Calculated properties

Within rev-vdW-DF2, Pb7HgI16 (C2/m) is found to have a density of 6.10 g/cm³ and an energy above competing phases of 8 meV/atom.

lead zirconium oxide (Ima2, No. 46) was studied in DFT-PBEsol, where its density equals 8.16 g/cm³. In the lab, PbZrO3 (Pbam) shows a density of 8.3 g/cm³.

Within r2SCAN+rVV10, RbCoS2 (R-3m, No. 166) is found to have a density of 4.54 g/cm³, an energy above competing phases of 70 meV/atom and a cohesive energy of 3.77 eV/atom.

Within r2SCAN+rVV10, tin selenohypodiphosphate (P2_1/c, No. 14) is found to have a density of 4.97 g/cm³, an energy above competing phases of 12 meV/atom and a cohesive energy of 3.32 eV/atom. Measurements on it find a density of 5.056 g/cm³ (single crystal, calculated from X-ray cell).